Relaxed structures from a DFT study of C2H5 adsorbed on Mo(110) precovered with 2.7 CH2CHCH2 per nm²

They can include metastable forms and reference structures, such as a clean host or a free molecule. Learned potentials proposed many of the starting structures, and made any amorphous part.

A slab (C11H20Mo64), relaxed in rev-vdW-DF2 with the first 32 atoms held:
95
Lattice="10.9074 0 0 -3.6358 10.2836 0 0 0 22.5" pbc="T T F"
Mo 0 0 6
Mo 2.727 0 6
Mo 5.454 0 6
Mo 8.181 0 6
Mo -0.909 2.571 6
Mo 1.818 2.571 6
Mo 4.545 2.571 6
Mo 7.272 2.571 6
Mo -1.818 5.142 6
Mo 0.909 5.142 6
Mo 3.636 5.142 6
Mo 6.363 5.142 6
Mo -2.727 7.713 6
Mo 0 7.713 6
Mo 2.727 7.713 6
Mo 5.454 7.713 6
Mo 0.909 1.285 8.226
Mo 3.636 1.285 8.226
Mo 6.363 1.285 8.226
Mo 9.089 1.285 8.226
Mo 0 3.856 8.226
Mo 2.727 3.856 8.226
Mo 5.454 3.856 8.226
Mo 8.181 3.856 8.226
Mo -0.909 6.427 8.226
Mo 1.818 6.427 8.226
Mo 4.545 6.427 8.226
Mo 7.272 6.427 8.226
Mo -1.818 8.998 8.226
Mo 0.909 8.998 8.226
Mo 3.636 8.998 8.226
Mo 6.363 8.998 8.226
Mo 1.795 2.58 10.426
Mo 7.286 2.559 10.419
Mo 0.025 7.718 10.43
Mo 5.45 7.718 10.44
Mo 8.179 0 10.488
Mo 4.539 2.575 10.471
Mo 10 2.558 10.476
Mo 0.915 5.141 10.481
Mo 6.363 5.144 10.48
Mo 9.084 5.15 10.453
Mo 3.631 5.151 10.452
Mo 2.717 7.73 10.486
Mo 8.177 7.713 10.481
Mo -0.906 10.279 10.488
Mo 1.828 10.282 10.477
Mo 7.258 10.281 10.468
Mo 3.611 1.315 12.581
Mo 6.36 1.3 12.646
Mo 9.025 1.394 12.639
Mo 0.046 3.832 12.595
Mo 5.505 3.834 12.581
Mo 8.18 3.908 12.631
Mo -0.968 6.437 12.633
Mo 1.688 6.413 12.611
Mo 4.53 6.389 12.611
Mo -1.771 8.954 12.598
Mo 6.371 9.011 12.627
Mo 0.908 1.238 12.728
Mo 2.773 3.842 12.719
Mo 7.272 6.425 12.687
Mo 3.691 8.918 12.661
Mo 0.943 9.029 12.791
C 4.866 0.57 14.395
C 4.22 4.749 14.362
C 8.488 5.562 14.415
C -3.071 9.82 14.363
C 1.735 4.826 14.525
H 5.862 1.109 14.639
C -0.433 1.788 14.554
H 4.307 5.873 14.618
H 6.81 9.347 14.618
H 9.451 1.31 14.714
H 8.497 4.463 14.696
H -1.382 5.928 14.694
H 1.743 5.939 14.71
H 6.648 6.861 14.654
C 2.368 8.688 14.658
H 3.348 9.261 14.748
H 4.05 1.208 14.815
H 5.127 4.24 14.786
H -2.276 9.151 14.789
C 0.676 0.907 14.87
C 2.978 4.139 14.855
C 1.203 9.492 14.932
H 0.831 4.425 15.013
H -0.43 2.764 15.058
H 2.444 7.742 15.201
C 7.446 6.295 15.256
H 1.436 1.176 15.61
H 3.008 3.335 15.595
H 0.459 9.195 15.675
H 6.857 5.605 15.879
H 7.896 7.08 15.883

A slab (C11H20Mo64), relaxed in rev-vdW-DF2 with the first 32 atoms held:
95
Lattice="10.9074 0 0 -3.6358 10.2836 0 0 0 22.5" pbc="T T F"
Mo 0 0 6
Mo 2.727 0 6
Mo 5.454 0 6
Mo 8.181 0 6
Mo -0.909 2.571 6
Mo 1.818 2.571 6
Mo 4.545 2.571 6
Mo 7.272 2.571 6
Mo -1.818 5.142 6
Mo 0.909 5.142 6
Mo 3.636 5.142 6
Mo 6.363 5.142 6
Mo -2.727 7.713 6
Mo 0 7.713 6
Mo 2.727 7.713 6
Mo 5.454 7.713 6
Mo 0.909 1.285 8.226
Mo 3.636 1.285 8.226
Mo 6.363 1.285 8.226
Mo 9.089 1.285 8.226
Mo 0 3.856 8.226
Mo 2.727 3.856 8.226
Mo 5.454 3.856 8.226
Mo 8.181 3.856 8.226
Mo -0.909 6.427 8.226
Mo 1.818 6.427 8.226
Mo 4.545 6.427 8.226
Mo 7.272 6.427 8.226
Mo -1.818 8.998 8.226
Mo 0.909 8.998 8.226
Mo 3.636 8.998 8.226
Mo 6.363 8.998 8.226
Mo 1.839 2.573 10.442
Mo 9.083 5.121 10.45
Mo 0.008 7.73 10.441
Mo 5.467 7.723 10.448
Mo 2.701 0.011 10.475
Mo 5.46 0.001 10.486
Mo 8.175 0.004 10.48
Mo -0.882 2.556 10.489
Mo 4.562 2.559 10.468
Mo 7.268 2.559 10.473
Mo 3.642 5.122 10.46
Mo 0.889 5.152 10.476
Mo 6.35 5.162 10.474
Mo -2.704 7.696 10.476
Mo 2.757 7.702 10.481
Mo 7.272 10.269 10.466
Mo 3.697 1.293 12.633
Mo 9.065 1.315 12.593
Mo 0.017 3.804 12.628
Mo 5.502 3.783 12.62
Mo 2.745 3.886 12.581
Mo 8.239 3.867 12.623
Mo 1.802 6.411 12.587
Mo 7.257 6.437 12.608
Mo 0.924 8.942 12.603
Mo 3.586 8.944 12.627
Mo -1.802 8.963 12.617
Mo 6.435 8.99 12.605
Mo 6.371 1.267 12.728
Mo -0.868 6.381 12.744
Mo 0.991 1.277 12.758
Mo 4.603 6.409 12.755
C 10.3 0.617 14.419
C 5.159 2.125 14.447
C 3.01 5.718 14.416
C 8.499 5.823 14.461
C -0.977 7.898 14.546
H 9.346 1.226 14.639
C 0.749 2.721 14.606
H 2.037 6.297 14.641
C 4.326 7.849 14.594
H 6.962 0.801 14.71
H 4.107 1.797 14.713
H 5.167 3.229 14.705
H -0.207 3.328 14.729
H 7.562 6.451 14.681
H 3.35 8.43 14.708
H -1.907 8.536 14.716
C 0.593 1.303 14.907
H 2.925 4.707 14.866
H 8.366 4.819 14.919
C 4.198 6.43 14.903
C -1.169 6.487 14.894
H 6.553 9.894 14.873
H -0.105 8.358 15.041
H 5.146 8.336 15.136
H 1.58 3.186 15.15
C 6.174 1.381 15.31
H 1.245 0.818 15.636
H -0.515 6.005 15.623
H 4.856 5.964 15.639
H 5.702 0.604 15.929
H 6.77 2.063 15.935

A slab (C11H20Mo64), relaxed in rev-vdW-DF2 with the first 32 atoms held:
95
Lattice="10.9074 0 0 -3.6358 10.2836 0 0 0 22.5" pbc="T T F"
Mo 0 0 6
Mo 2.727 0 6
Mo 5.454 0 6
Mo 8.181 0 6
Mo -0.909 2.571 6
Mo 1.818 2.571 6
Mo 4.545 2.571 6
Mo 7.272 2.571 6
Mo -1.818 5.142 6
Mo 0.909 5.142 6
Mo 3.636 5.142 6
Mo 6.363 5.142 6
Mo -2.727 7.713 6
Mo 0 7.713 6
Mo 2.727 7.713 6
Mo 5.454 7.713 6
Mo 0.909 1.285 8.226
Mo 3.636 1.285 8.226
Mo 6.363 1.285 8.226
Mo 9.089 1.285 8.226
Mo 0 3.856 8.226
Mo 2.727 3.856 8.226
Mo 5.454 3.856 8.226
Mo 8.181 3.856 8.226
Mo -0.909 6.427 8.226
Mo 1.818 6.427 8.226
Mo 4.545 6.427 8.226
Mo 7.272 6.427 8.226
Mo -1.818 8.998 8.226
Mo 0.909 8.998 8.226
Mo 3.636 8.998 8.226
Mo 6.363 8.998 8.226
Mo 1.821 2.565 10.448
Mo 7.284 2.567 10.409
Mo 9.084 5.149 10.448
Mo 0.001 7.708 10.423
Mo 8.19 0.01 10.463
Mo 10.895 0 10.468
Mo -0.896 2.561 10.477
Mo 4.539 2.573 10.478
Mo 0.916 5.133 10.467
Mo 3.628 5.155 10.452
Mo 6.356 5.155 10.478
Mo 2.731 7.721 10.467
Mo 5.432 7.731 10.469
Mo 8.166 7.718 10.486
Mo -0.918 10.282 10.486
Mo 1.826 10.277 10.48
Mo 6.35 1.267 12.642
Mo 9.055 1.405 12.618
Mo 0.042 3.818 12.606
Mo 5.496 3.868 12.56
Mo 8.169 3.903 12.612
Mo -0.979 6.404 12.622
Mo 1.698 6.378 12.59
Mo 4.499 6.42 12.614
Mo 0.896 8.933 12.616
Mo -1.787 8.965 12.601
Mo 6.349 9.035 12.625
Mo 0.936 1.242 12.741
Mo 3.663 1.296 12.681
Mo 2.774 3.845 12.735
Mo 7.269 6.428 12.689
Mo 3.56 9.005 12.749
C 4.243 4.777 14.367
C 8.48 5.556 14.405
C -3.084 9.84 14.368
C -0.398 1.835 14.546
C 1.775 4.886 14.542
C 5.258 1.21 14.605
H 4.313 5.909 14.606
C 2.253 9.04 14.606
H 6.787 9.382 14.615
H 9.473 1.384 14.691
H 8.477 4.454 14.678
H -1.385 5.909 14.685
H 1.831 6.009 14.696
H 6.646 6.86 14.657
H 1.139 8.848 14.728
C 6.256 0.153 14.797
H 4.197 0.847 14.773
H 5.155 4.297 14.8
H -2.299 9.16 14.793
C 0.685 0.925 14.879
C 3.003 4.178 14.872
H 0.863 4.522 15.039
H -0.38 2.81 15.056
H 5.434 2.115 15.2
H 2.776 8.293 15.219
C 7.448 6.294 15.254
H 7.113 0.38 15.437
H 1.446 1.176 15.622
H 3.026 3.374 15.613
H 6.862 5.609 15.885
H 7.907 7.078 15.875

A slab (C11H20Mo64), relaxed in rev-vdW-DF2 with the first 32 atoms held:
95
Lattice="10.9074 0 0 -3.6358 10.2836 0 0 0 22.5" pbc="T T F"
Mo 0 0 6
Mo 2.727 0 6
Mo 5.454 0 6
Mo 8.181 0 6
Mo -0.909 2.571 6
Mo 1.818 2.571 6
Mo 4.545 2.571 6
Mo 7.272 2.571 6
Mo -1.818 5.142 6
Mo 0.909 5.142 6
Mo 3.636 5.142 6
Mo 6.363 5.142 6
Mo -2.727 7.713 6
Mo 0 7.713 6
Mo 2.727 7.713 6
Mo 5.454 7.713 6
Mo 0.909 1.285 8.226
Mo 3.636 1.285 8.226
Mo 6.363 1.285 8.226
Mo 9.089 1.285 8.226
Mo 0 3.856 8.226
Mo 2.727 3.856 8.226
Mo 5.454 3.856 8.226
Mo 8.181 3.856 8.226
Mo -0.909 6.427 8.226
Mo 1.818 6.427 8.226
Mo 4.545 6.427 8.226
Mo 7.272 6.427 8.226
Mo -1.818 8.998 8.226
Mo 0.909 8.998 8.226
Mo 3.636 8.998 8.226
Mo 6.363 8.998 8.226
Mo 4.548 2.564 10.437
Mo 9.996 2.562 10.43
Mo 3.639 5.125 10.443
Mo 2.734 0.004 10.476
Mo 5.455 0.004 10.48
Mo 1.809 2.563 10.462
Mo 7.279 2.562 10.468
Mo -1.805 5.145 10.489
Mo 0.898 5.139 10.476
Mo 6.361 5.155 10.451
Mo -2.701 7.7 10.467
Mo -0.02 7.736 10.473
Mo 2.726 7.704 10.452
Mo 5.468 7.722 10.456
Mo -3.628 10.28 10.491
Mo 4.531 10.272 10.472
Mo 3.633 1.304 12.641
Mo 0.88 1.353 12.602
Mo 6.31 1.364 12.647
Mo 8.184 3.803 12.563
Mo 2.773 3.901 12.629
Mo 5.504 3.862 12.61
Mo 7.271 6.393 12.616
Mo 1.827 6.461 12.556
Mo 0.958 8.931 12.647
Mo 6.395 8.941 12.595
Mo 3.649 9.021 12.645
Mo 9.098 1.234 12.741
Mo 0.02 3.865 12.655
Mo -0.921 6.344 12.739
Mo 4.539 6.424 12.688
Mo -1.794 9.021 12.753
C 2.164 0.521 14.369
C 3.098 5.587 14.371
C 5.113 9.797 14.383
C 5.581 5.423 14.474
H 3.174 1.022 14.634
C 7.754 1.771 14.556
H 2.966 4.472 14.639
C -0.448 8.562 14.589
H 4.093 9.313 14.636
H 6.725 1.299 14.709
H 0.012 4.073 14.7
H 5.518 4.3 14.68
C -0.403 5.143 14.674
H 0.575 9.059 14.711
H 1.356 1.186 14.781
H 2.243 6.152 14.807
C 4.371 6.156 14.829
H 5.91 9.127 14.801
C 8.853 0.884 14.886
H 6.511 5.812 14.934
C -1.561 9.44 14.888
H 7.764 2.749 15.054
H 0.43 5.689 15.148
H -0.438 7.607 15.121
H 8.469 4.578 15.283
H 9.62 1.161 15.613
H 4.386 6.973 15.555
H -2.325 9.167 15.62
C -1.578 5.151 15.662
H -1.946 6.175 15.839
H -1.293 4.728 16.644

A slab (C11H20Mo64), relaxed in rev-vdW-DF2 with the first 32 atoms held:
95
Lattice="10.9074 0 0 -3.6358 10.2836 0 0 0 22.5" pbc="T T F"
Mo 0 0 6
Mo 2.727 0 6
Mo 5.454 0 6
Mo 8.181 0 6
Mo -0.909 2.571 6
Mo 1.818 2.571 6
Mo 4.545 2.571 6
Mo 7.272 2.571 6
Mo -1.818 5.142 6
Mo 0.909 5.142 6
Mo 3.636 5.142 6
Mo 6.363 5.142 6
Mo -2.727 7.713 6
Mo 0 7.713 6
Mo 2.727 7.713 6
Mo 5.454 7.713 6
Mo 0.909 1.285 8.226
Mo 3.636 1.285 8.226
Mo 6.363 1.285 8.226
Mo 9.089 1.285 8.226
Mo 0 3.856 8.226
Mo 2.727 3.856 8.226
Mo 5.454 3.856 8.226
Mo 8.181 3.856 8.226
Mo -0.909 6.427 8.226
Mo 1.818 6.427 8.226
Mo 4.545 6.427 8.226
Mo 7.272 6.427 8.226
Mo -1.818 8.998 8.226
Mo 0.909 8.998 8.226
Mo 3.636 8.998 8.226
Mo 6.363 8.998 8.226
Mo 1.812 2.577 10.444
Mo -0.006 7.717 10.434
Mo 5.447 0.017 10.46
Mo 10.88 0.002 10.481
Mo -0.917 2.591 10.465
Mo 4.54 2.589 10.481
Mo 7.291 2.55 10.453
Mo 6.363 5.144 10.483
Mo 9.071 5.15 10.461
Mo 0.913 5.156 10.465
Mo 3.628 5.155 10.467
Mo 2.717 7.727 10.485
Mo 5.468 7.714 10.453
Mo 8.172 7.71 10.477
Mo -0.901 10.276 10.46
Mo 4.529 10.266 10.455
Mo 0.942 1.321 12.578
Mo 3.549 1.294 12.626
Mo -0.011 3.825 12.591
Mo 5.495 3.812 12.603
Mo 8.127 3.91 12.644
Mo -0.956 6.415 12.615
Mo 1.686 6.414 12.644
Mo 4.524 6.406 12.608
Mo 3.634 8.953 12.579
Mo -1.825 9.053 12.612
Mo 6.407 9.057 12.639
Mo 6.332 1.257 12.655
Mo 9.042 1.302 12.742
Mo 7.276 6.449 12.703
Mo 0.913 8.982 12.723
Mo 2.755 3.896 12.752
C -0.249 2.054 14.394
C 4.274 4.753 14.369
C 8.484 5.607 14.431
C 2.338 9.849 14.403
C -0.145 9.995 14.491
H 0.732 1.487 14.627
C 1.842 5.028 14.605
H 4.395 5.882 14.601
C 5.767 10.19 14.619
H 6.099 0.682 14.663
H 3.545 0.839 14.678
H 8.483 4.506 14.704
H -1.38 5.956 14.701
H 2.016 6.147 14.732
H 6.645 6.895 14.668
H 6.775 9.66 14.69
H -0.168 3.064 14.847
H 5.165 4.217 14.792
H 3.192 9.289 14.842
C 9.485 1.331 14.893
C 3.014 4.234 14.902
C 1.068 9.28 14.864
H -1.079 9.616 14.952
H 0.918 4.747 15.125
H 5.007 9.668 15.205
C 7.451 6.346 15.275
H 8.826 1.792 15.632
H 3.001 3.423 15.634
H 1.053 8.462 15.588
H 6.873 5.662 15.917
H 7.902 7.147 15.878
